We ran VASP (PBEsol, Makov-Payne) on fourfold vacancy in polar HfO2 at Δμ(O) = −2 eV and found that its first-electron relaxation energy is 1.15 eV, its optical ionization energy of the first trapped electron is 3.09 eV, its U value of the defect is 0.190 eV and its E$_{b}$ is 0.000 eV.